crystal	symmetry	system	functional	remark	result
4H-silicon carbide	-	Cr_Si defect, 4H polytype, 1×10²⁰ cm⁻³ neutral defects on hexagonal Si sites, 2 unpaired electrons each	PBEsol (partly with r2SCAN force constants) + T-matrix and Boltzmann transport	the same calculation in r2SCAN missed its lab check; leaves out scattering by the defect's spin or reorientation; from a small supercell, whose images affect the defect strongly	lattice thermal conductivity perpendicular to the c axis at 300 K 244 W/m·K; phonon thermal conductivity parallel to the c-axis at T = 300 K 218 W/m·K
MgO	Fm-3m	Co on Mg's site, charge +1, no free-carrier scattering, 1e20 defects/cm³	HSE06 (partly with r2SCAN force constants) + T-matrix and Boltzmann transport	the same calculation in r2SCAN missed its lab check on dopants that give free carriers; the defect's scattering is probably a little low	phonon thermal conductivity at 300 K with defect-induced force-constant changes but no mass difference 49.2 W/m·K
wurtzite aluminum nitride	P63mc	As_N defect, 1 × 10²⁰ neutral defects per cubic centimeter	PBEsol (partly with r2SCAN force constants) + T-matrix and Boltzmann transport	the same calculation in r2SCAN missed its lab check	lattice thermal conductivity perpendicular to the c axis at 300 K 120 W/m·K; phonon thermal conductivity parallel to the c-axis at T = 300 K 119 W/m·K
indium gallium zinc oxide (ZnInGaO4)	R3m	Hf_In defect, ordered cell, defect charge +1, defect density 1e20 cm⁻³, scattering by free carriers not included	r2SCAN + T-matrix and Boltzmann transport	this method missed its lab check on dopants that give free carriers; the defect's scattering is probably a little low; the real, disordered material conducts heat much less well	lattice thermal conductivity perpendicular to the c axis at 300 K 23.9 W/m·K; phonon thermal conductivity parallel to the c-axis at T = 300 K 17.7 W/m·K
cubic diamond (carbon)	-	O_C defect, 1×10²⁰ cm⁻³ of defects in the +2 charge state, neglecting phonon-carrier scattering	HSE06 (partly with r2SCAN force constants) + T-matrix and Boltzmann transport	the same calculation in r2SCAN missed its lab check on dopants that give free carriers; from a small supercell, whose images affect the defect strongly	κ_lat at 300 K with the defects modeled as pure mass disorder 2240 W/m·K; phonon thermal conductivity at 300 K with defect-induced force-constant changes but no mass difference 977 W/m·K
diamond-cubic germanium	Fd-3m	Li_Ge defect, charge state -3, Li relaxed off-center, resembling an interstitial–vacancy pair, free-carrier scattering neglected	r2SCAN + T-matrix and Boltzmann transport	this method missed its lab check on dopants that give free carriers; rough, as its electronic state depends on the k-points; rough, as an atom is too loosely held to be harmonic; sensitive to a small gap between the defect's levels	lattice heat conductivity for 1 × 10¹⁷ defects per cubic centimetre at 300 K 60.1 W/m·K; phonon heat conductivity for 1 × 10¹⁸ defects per cubic centimetre at 300 K 58.1 W/m·K; κL at 300 K with 1 × 10¹⁹ defects/cm³ 46.3 W/m·K; lattice contribution to the thermal conductivity at 300 K with 1 × 10²⁰ defects per cm³ 21.9 W/m·K